Relaxed structures from a DFT study of interstitial Be at the perfect screw dislocation in Si (Fd-3m)

They can include metastable forms and reference structures, such as a clean host or a free molecule. Learned potentials proposed many of the starting structures, and made any amorphous part.

The defect in the dipole's cell (BeSi576), relaxed in r2SCAN:
577
Lattice="20.3435 -18.8596 1.9249 19.8426 18.8596 -1.9245 0 0 15.3992" pbc="T T T"
Si 28.875 9.84 -0.925
Si 13.282 8.96 -0.701
Si 26.646 9.082 -0.702
Si 13.277 6.605 -0.63
Si 15.504 9.759 -0.561
Si 24.409 13.012 -0.566
Si 17.762 5.867 -0.46
Si 24.426 5.924 -0.5
Si 19.971 9.033 -0.492
Si 22.191 9.842 -0.523
Si 15.506 12.115 -0.542
Si 22.188 12.201 -0.485
Si 17.723 12.923 -0.461
Si 19.978 6.677 -0.44
Si 17.789 3.514 -0.316
Si 17.706 15.279 -0.346
Si 19.916 16.097 -0.311
Si 19.857 18.449 -0.075
Si 13.571 -0.456 0.05
Si 15.736 0.359 -0.027
Si 39.07 0.374 -0.024
Si 30.875 3.753 0.014
Si 5.598 0.444 0.073
Si 28.806 0.524 0.335
Si 5.489 2.788 0.347
Si 34.584 3.445 0.259
Si 24.646 -3.509 0.396
Si 13.504 -2.814 0.362
Si 26.869 -2.701 0.535
Si 11.318 -3.701 0.649
Si 7.72 3.509 0.6
Si 11.302 -6.019 0.73
Si 7.71 5.883 0.696
Si 29.144 -6.669 0.825
Si 32.594 2.281 0.923
Si 9.925 6.652 1.043
Si 29.945 6.848 0.996
Si 9.924 9.016 0.96
Si 29.974 9.163 1.002
Si 9.045 -6.667 1.056
Si 31.358 -5.894 1.156
Si 31.356 -3.515 1.234
Si 27.72 6.04 1.249
Si 12.159 9.762 1.176
Si 12.205 2.674 1.347
Si 14.408 5.839 1.342
Si 25.537 9.859 1.268
Si 25.54 12.222 1.314
Si 33.597 -2.803 1.435
Si 6.763 -2.659 1.379
Si 27.551 3.718 1.383
Si 16.632 6.634 1.439
Si 23.313 6.707 1.433
Si 16.627 8.988 1.379
Si 23.312 9.065 1.389
Si 18.846 9.798 1.43
Si 14.375 12.92 1.356
Si 4.546 -3.485 1.495
Si 14.425 3.481 1.492
Si 21.097 5.898 1.496
Si 18.841 12.153 1.46
Si 21.058 12.962 1.46
Si 10.288 -0.55 1.601
Si 18.911 2.728 1.644
Si 25.431 2.789 1.609
Si 21.119 3.542 1.631
Si 21.034 15.316 1.586
Si 33.463 -0.438 1.675
Si 35.7 0.364 1.838
Si 23.328 -0.394 1.929
Si 2.201 0.414 1.889
Si 12.407 0.351 1.884
Si 18.989 0.378 1.909
Si 25.489 0.426 1.862
Si 16.782 -0.436 1.957
Si 6.68 -0.335 2.019
Si 19.18 -16.133 2.148
Si 21.383 -15.31 2.181
Si 21.274 -3.551 2.21
Si 16.833 -2.788 2.188
Si 35.683 2.712 2.18
Si 21.348 -12.956 2.323
Si 19.083 -6.712 2.339
Si 21.302 -5.905 2.347
Si 14.621 -3.588 2.293
Si 23.484 -2.735 2.257
Si 4.365 3.574 2.273
Si 16.87 -12.245 2.376
Si 23.565 -12.15 2.4
Si 16.866 -9.88 2.428
Si 23.564 -9.793 2.435
Si 19.089 -9.07 2.38
Si 14.632 -5.941 2.425
Si 14.639 -13.053 2.477
Si 25.79 -6.63 2.508
Si 10.155 -2.771 2.516
Si 30.904 3.738 2.54
Si 12.4 -9.073 2.645
Si 25.784 -8.985 2.571
Si 12.415 -6.729 2.644
Si 28.04 -3.494 2.573
Si 8.818 2.868 2.647
Si 28.026 -5.863 2.691
Si 28.787 0.591 2.85
Si 31.079 6.044 2.845
Si 8.714 0.563 2.925
Si 11.059 5.847 3.037
Si 28.857 9.9 2.983
Si 32.505 -6.745 3.08
Si 7.928 -5.855 3.054
Si 7.944 -3.489 3.158
Si 30.25 -2.758 3.184
Si 28.772 2.908 3.174
Si 11.065 3.481 3.179
Si 13.283 6.631 3.223
Si 26.627 6.751 3.223
Si 13.276 8.994 3.15
Si 26.638 9.105 3.19
Si 15.504 9.773 3.279
Si 22.189 9.835 3.327
Si 15.499 12.129 3.288
Si 24.407 13.001 3.276
Si 34.706 -3.577 3.379
Si 17.756 5.858 3.388
Si 24.413 5.941 3.37
Si 19.973 6.67 3.409
Si 19.969 9.027 3.356
Si 22.187 12.192 3.362
Si 17.717 12.935 3.384
Si 36.923 -2.787 3.508
Si 3.399 -2.72 3.475
Si 15.564 2.693 3.476
Si 17.78 3.503 3.532
Si 24.383 3.587 3.531
Si 17.698 15.292 3.497
Si 19.911 16.101 3.538
Si 22.197 2.762 3.601
Si 36.87 -0.432 3.723
Si 26.758 -0.334 3.737
Si 32.47 0.405 3.699
Si 3.248 -0.38 3.803
Si 15.608 0.351 3.833
Si 22.285 0.41 3.844
Si 39.081 0.379 3.796
Si 19.84 18.451 3.79
Si 13.382 -0.461 3.933
Si 20.098 -0.411 3.865
Si 5.412 0.437 3.889
Si 22.502 -16.097 4.083
Si 18.056 -15.349 4.104
Si 17.95 -3.575 4.128
Si 20.161 -2.762 4.107
Si 30.387 -0.539 4.112
Si 34.485 3.496 4.145
Si 24.636 -3.49 4.242
Si 13.492 -2.803 4.213
Si 32.223 2.742 4.221
Si 5.481 2.795 4.196
Si 18.011 -12.995 4.273
Si 24.687 -12.932 4.327
Si 20.228 -12.183 4.259
Si 20.219 -9.826 4.305
Si 22.442 -9.021 4.346
Si 15.753 -6.727 4.337
Si 22.437 -6.662 4.296
Si 17.972 -5.929 4.258
Si 15.752 -9.083 4.367
Si 24.659 -5.853 4.39
Si 26.856 -2.666 4.357
Si 13.513 -12.228 4.459
Si 26.91 -12.151 4.499
Si 13.53 -9.877 4.514
Si 26.91 -9.796 4.512
Si 11.259 -3.518 4.466
Si 7.663 3.685 4.485
Si 11.261 -5.89 4.573
Si 7.67 6.003 4.561
Si 29.146 -6.685 4.679
Si 29.139 -9.044 4.755
Si 29.975 6.749 4.83
Si 9.928 9.022 4.81
Si 29.995 9.091 4.844
Si 9.033 -6.614 4.947
Si 9.922 6.665 4.887
Si 31.398 -6.016 4.991
Si 31.409 -3.694 5.048
Si 27.773 5.919 5.099
Si 12.157 9.773 5.05
Si 25.515 9.889 5.132
Si 6.775 -2.694 5.203
Si 12.217 2.646 5.226
Si 27.75 3.544 5.221
Si 14.408 5.827 5.189
Si 16.628 8.988 5.219
Si 23.301 9.072 5.249
Si 25.522 12.241 5.177
Si 14.384 12.904 5.201
Si 4.554 -3.502 5.334
Si 33.588 -2.782 5.3
Si 14.436 3.465 5.347
Si 16.632 6.63 5.286
Si 23.3 6.716 5.297
Si 18.848 9.798 5.277
Si 18.845 12.156 5.301
Si 21.065 12.966 5.307
Si 8.695 0.531 5.446
Si 25.537 2.793 5.438
Si 21.087 5.903 5.352
Si 21.045 15.322 5.428
Si 18.892 2.729 5.502
Si 21.093 3.549 5.501
Si 33.642 -0.405 5.558
Si 6.576 -0.37 5.724
Si 18.968 0.377 5.739
Si 25.677 0.445 5.683
Si 35.822 0.363 5.7
Si 16.779 -0.44 5.763
Si 23.456 -0.378 5.774
Si 2.203 0.411 5.782
Si 12.304 0.322 5.88
Si 19.173 -16.131 5.996
Si 21.383 -15.318 6.028
Si 16.825 -2.79 6.03
Si 35.642 2.704 6.017
Si 14.615 -3.596 6.14
Si 21.288 -3.536 6.065
Si 23.504 -2.721 6.115
Si 4.369 3.572 6.125
Si 21.353 -12.962 6.172
Si 16.876 -12.215 6.219
Si 23.572 -12.158 6.25
Si 19.095 -9.055 6.231
Si 19.091 -6.699 6.192
Si 21.311 -5.892 6.199
Si 14.651 -13.013 6.326
Si 16.872 -9.858 6.276
Si 23.564 -9.802 6.284
Si 14.631 -5.949 6.267
Si 25.791 -9.019 6.414
Si 12.406 -6.723 6.447
Si 25.785 -6.656 6.351
Si 28.009 -3.503 6.395
Si 8.826 2.754 6.352
Si 31.107 3.509 6.401
Si 12.399 -9.078 6.468
Si 28.01 -5.87 6.533
Si 10.164 -2.879 6.514
Si 30.365 -0.573 6.629
Si 31.126 5.869 6.634
Si 10.268 -0.574 6.784
Si 28.875 9.847 6.821
Si 7.906 -5.835 6.936
Si 30.259 -2.883 6.896
Si 11.04 5.842 6.879
Si 32.502 -6.732 6.974
Si 11.031 3.475 7.001
Si 26.638 6.741 7.024
Si 13.282 8.96 6.994
Si 26.644 9.089 7.01
Si 7.912 -3.477 7.051
Si 28.916 2.782 7.121
Si 13.277 6.605 7.067
Si 15.505 9.756 7.123
Si 15.51 12.11 7.129
Si 24.406 13.014 7.144
Si 34.717 -3.603 7.211
Si 17.761 5.869 7.243
Si 24.428 5.93 7.21
Si 19.969 9.035 7.212
Si 22.188 9.845 7.186
Si 22.185 12.203 7.219
Si 17.724 12.924 7.23
Si 3.419 -2.722 7.316
Si 15.578 2.701 7.34
Si 19.977 6.679 7.268
Si 17.71 15.279 7.34
Si 36.925 -2.791 7.362
Si 22.229 2.763 7.436
Si 17.787 3.516 7.397
Si 24.437 3.575 7.359
Si 19.92 16.097 7.38
Si 32.412 0.331 7.471
Si 36.886 -0.44 7.608
Si 19.865 18.449 7.61
Si 3.379 -0.379 7.659
Si 20.081 -0.409 7.694
Si 26.671 -0.368 7.718
Si 15.736 0.359 7.677
Si 22.287 0.409 7.652
Si 39.074 0.38 7.662
Si 13.572 -0.456 7.753
Si 5.603 0.439 7.77
Si 22.504 -16.095 7.935
Si 18.023 -15.341 7.937
Si 17.943 -3.57 7.976
Si 20.155 -2.759 7.953
Si 28.792 0.542 7.977
Si 5.494 2.784 8.044
Si 34.524 3.463 8.025
Si 18.008 -12.989 8.113
Si 20.228 -12.184 8.103
Si 22.437 -6.667 8.146
Si 17.965 -5.926 8.108
Si 24.646 -3.508 8.094
Si 13.505 -2.814 8.065
Si 24.689 -12.933 8.186
Si 20.22 -9.828 8.152
Si 15.749 -9.086 8.22
Si 22.441 -9.024 8.193
Si 15.745 -6.729 8.189
Si 24.66 -5.866 8.236
Si 26.868 -2.697 8.23
Si 32.301 2.646 8.175
Si 13.516 -12.229 8.301
Si 7.723 3.507 8.298
Si 26.904 -12.132 8.397
Si 13.52 -9.866 8.364
Si 26.906 -9.783 8.389
Si 11.304 -6.018 8.438
Si 11.319 -3.7 8.354
Si 7.709 5.881 8.395
Si 29.142 -6.678 8.523
Si 29.142 -9.041 8.606
Si 30.021 6.657 8.645
Si 9.923 6.648 8.743
Si 9.922 9.01 8.66
Si 30.022 9.022 8.679
Si 9.047 -6.66 8.787
Si 31.359 -5.915 8.855
Si 31.358 -3.543 8.932
Si 27.763 6.004 8.927
Si 12.158 9.752 8.876
Si 12.201 2.674 9.048
Si 27.772 3.686 9.017
Si 14.405 5.84 9.042
Si 25.541 9.854 8.98
Si 25.541 12.219 9.022
Si 14.393 12.866 9.043
Si 33.606 -2.858 9.14
Si 6.762 -2.66 9.091
Si 16.628 6.638 9.137
Si 23.322 6.706 9.145
Si 16.623 8.993 9.074
Si 23.314 9.064 9.097
Si 18.841 9.801 9.13
Si 4.543 -3.483 9.201
Si 14.419 3.482 9.194
Si 21.103 5.899 9.202
Si 18.836 12.156 9.158
Si 21.053 12.966 9.162
Si 10.286 -0.55 9.306
Si 25.582 2.793 9.276
Si 21.03 15.319 9.286
Si 33.528 -0.529 9.358
Si 18.92 2.73 9.355
Si 21.133 3.542 9.35
Si 35.732 0.339 9.535
Si 23.343 -0.385 9.63
Si 2.208 0.414 9.581
Si 12.405 0.351 9.585
Si 18.991 0.379 9.615
Si 25.51 0.432 9.56
Si 16.784 -0.437 9.66
Si 6.677 -0.336 9.725
Si 19.174 -16.126 9.818
Si 21.38 -15.307 9.865
Si 21.281 -3.545 9.91
Si 16.833 -2.79 9.89
Si 35.724 2.689 9.853
Si 21.345 -12.954 10.021
Si 19.087 -6.706 10.039
Si 21.306 -5.899 10.047
Si 14.62 -3.595 9.995
Si 23.492 -2.728 9.956
Si 4.366 3.574 9.966
Si 16.878 -12.227 10.068
Si 23.563 -12.151 10.098
Si 16.872 -9.869 10.126
Si 23.563 -9.794 10.134
Si 19.094 -9.063 10.079
Si 14.631 -5.95 10.127
Si 14.655 -13.035 10.165
Si 25.788 -6.634 10.207
Si 10.153 -2.772 10.22
Si 12.411 -9.096 10.344
Si 25.782 -8.988 10.27
Si 12.415 -6.747 10.345
Si 28.04 -3.505 10.267
Si 8.814 2.868 10.348
Si 31.203 3.43 10.313
Si 28.025 -5.872 10.388
Si 28.816 0.557 10.496
Si 31.169 5.801 10.49
Si 8.711 0.564 10.629
Si 11.056 5.846 10.737
Si 28.902 9.803 10.665
Si 32.507 -6.759 10.781
Si 7.932 -5.862 10.775
Si 28.951 2.852 10.85
Si 7.945 -3.492 10.872
Si 30.255 -2.791 10.879
Si 11.06 3.48 10.88
Si 13.28 6.63 10.925
Si 26.669 6.711 10.913
Si 13.274 8.991 10.854
Si 26.663 9.069 10.883
Si 15.505 9.764 10.984
Si 22.185 9.838 11.028
Si 15.503 12.115 10.997
Si 24.403 13.003 10.977
Si 34.744 -3.653 11.055
Si 17.753 5.863 11.088
Si 24.446 5.925 11.067
Si 19.971 6.673 11.109
Si 19.965 9.029 11.056
Si 22.182 12.195 11.063
Si 17.717 12.929 11.088
Si 36.94 -2.806 11.203
Si 3.394 -2.717 11.177
Si 15.559 2.692 11.175
Si 17.773 3.506 11.232
Si 24.491 3.57 11.213
Si 17.701 15.285 11.204
Si 19.91 16.101 11.242
Si 22.269 2.762 11.295
Si 36.911 -0.451 11.411
Si 26.787 -0.344 11.425
Si 32.585 0.223 11.377
Si 3.243 -0.377 11.503
Si 15.605 0.349 11.533
Si 22.301 0.41 11.547
Si 39.109 0.373 11.489
Si 19.841 18.45 11.498
Si 13.38 -0.465 11.633
Si 20.109 -0.408 11.567
Si 5.407 0.44 11.59
Si 22.503 -16.096 11.769
Si 18.077 -15.35 11.778
Si 17.953 -3.576 11.829
Si 20.165 -2.76 11.807
Si 30.421 -0.567 11.758
Si 34.62 3.448 11.824
Si 24.642 -3.491 11.94
Si 13.49 -2.81 11.913
Si 5.474 2.797 11.895
Si 18.005 -12.997 11.969
Si 24.685 -12.933 12.025
Si 20.225 -12.184 11.959
Si 20.219 -9.827 12.005
Si 22.442 -9.021 12.045
Si 15.754 -6.736 12.038
Si 22.438 -6.662 11.996
Si 17.972 -5.932 11.959
Si 32.494 2.483 11.991
Si 15.754 -9.094 12.071
Si 24.661 -5.854 12.089
Si 26.864 -2.673 12.051
Si 13.539 -12.257 12.151
Si 26.908 -12.154 12.198
Si 13.537 -9.902 12.219
Si 26.907 -9.8 12.211
Si 11.258 -3.531 12.165
Si 7.658 3.685 12.185
Si 11.264 -5.907 12.27
Si 7.668 6.003 12.261
Si 29.142 -6.694 12.378
Si 29.136 -9.051 12.455
Si 30.041 6.573 12.522
Si 9.926 9.021 12.513
Si 30.033 8.967 12.535
Si 9.054 -6.682 12.637
Si 9.92 6.663 12.589
Si 31.395 -6.037 12.693
Si 31.412 -3.72 12.749
Si 27.803 5.876 12.802
Si 12.155 9.77 12.755
Si 25.524 9.875 12.815
Si 6.769 -2.687 12.903
Si 12.213 2.645 12.925
Si 27.893 3.509 12.927
Si 14.406 5.827 12.889
Si 16.625 8.991 12.929
Si 23.307 9.065 12.939
Si 25.527 12.229 12.866
Si 14.39 12.876 12.921
Si 4.549 -3.5 13.036
Si 33.639 -2.934 12.984
Si 14.431 3.465 13.046
Si 21.093 5.901 13.043
Si 16.629 6.633 12.989
Si 23.31 6.707 12.982
Si 18.846 9.799 12.979
Si 18.842 12.156 13.007
Si 21.061 12.968 13.009
Si 8.692 0.532 13.148
Si 25.636 2.779 13.145
Si 21.041 15.324 13.133
Si 33.758 -0.614 13.188
Si 18.901 2.728 13.187
Si 21.109 3.546 13.174
Si 6.57 -0.365 13.426
Si 35.868 0.324 13.388
Si 18.968 0.376 13.435
Si 25.71 0.431 13.382
Si 16.779 -0.443 13.46
Si 23.476 -0.377 13.474
Si 2.201 0.412 13.488
Si 12.301 0.321 13.578
Si 19.194 -16.136 13.675
Si 21.396 -15.318 13.718
Si 16.824 -2.793 13.728
Si 35.74 2.677 13.697
Si 14.613 -3.604 13.839
Si 21.293 -3.536 13.764
Si 23.511 -2.721 13.814
Si 4.363 3.574 13.826
Si 21.353 -12.962 13.87
Si 16.869 -12.232 13.928
Si 23.571 -12.157 13.949
Si 19.094 -9.061 13.933
Si 19.091 -6.703 13.892
Si 21.312 -5.893 13.899
Si 14.649 -13.056 14.03
Si 16.872 -9.871 13.981
Si 23.565 -9.801 13.984
Si 14.628 -5.959 13.967
Si 25.792 -9.017 14.114
Si 12.404 -6.742 14.147
Si 25.787 -6.655 14.051
Si 28.013 -3.499 14.093
Si 8.823 2.755 14.053
Si 12.403 -9.102 14.165
Si 28.012 -5.868 14.232
Si 10.163 -2.883 14.209
Be 32.196 2.388 14.172
Si 30.348 -0.558 14.279
Si 10.267 -0.577 14.48
Si 31.112 5.935 14.517
Si 7.911 -5.85 14.607
Si 30.265 -2.87 14.586
Si 11.04 5.842 14.58
Si 32.501 -6.736 14.682
Si 7.913 -3.487 14.735
Si 11.029 3.475 14.701
Si 26.638 6.732 14.711
Si 34.728 -3.641 14.944
Si 3.415 -2.72 15.018
Si 32.491 0.202 14.975
Si 15.58 2.7 15.033
Si 28.774 2.79 15.028
Si 24.429 3.567 15.024
Si 36.927 -2.804 15.072
Si 22.222 2.759 15.111
Si 36.881 -0.452 15.327
Si 22.287 0.406 15.343
Si 3.375 -0.376 15.364
Si 20.081 -0.412 15.389
Si 26.681 -0.372 15.432
Si 22.498 -16.094 15.639
Si 18.088 -15.354 15.64
Si 17.942 -3.573 15.674
Si 20.154 -2.762 15.651
Si 18.011 -13.001 15.818
Si 20.228 -12.186 15.806
Si 22.436 -6.669 15.846
Si 17.963 -5.93 15.807
Si 24.689 -12.93 15.886
Si 20.221 -9.831 15.853
Si 15.746 -9.093 15.924
Si 22.441 -9.025 15.893
Si 15.743 -6.734 15.89
Si 24.66 -5.867 15.936
Si 13.512 -12.243 16.022
Si 26.904 -12.13 16.097
Si 13.515 -9.873 16.07
Si 26.907 -9.779 16.089
Si 29.143 -9.034 16.307
